Simulation summary

CdNpBr6 [C2/m], 237Np Mössbauer spectrum
functional: r2SCAN+rVV10
neptunium isomer shift referenced to NpAl2: -2 mm/s

NpO(SO4) [C2/c], 237Np Mössbauer spectrum
functional: r²SCAN
neptunium isomer shift referenced to NpAl2: -1 mm/s

Tl5NpO6 [C2/m], 237Np Mössbauer spectrum
functional: r²SCAN
neptunium isomer shift referenced to NpAl2: -81 mm/s
signed quadrupole coupling constant (QCC) of Np: -50.40 mm/s
EFG tensor eigenvalue Vzz for Np: -25.8 ×10²¹ V/m²
neptunium electric field gradient (EFG) asymmetry parameter: 0.13

Ca2La3NpN6 [P-1], 237Np Mössbauer spectrum
functional: r²SCAN
neptunium isomer shift referenced to NpAl2: -28 mm/s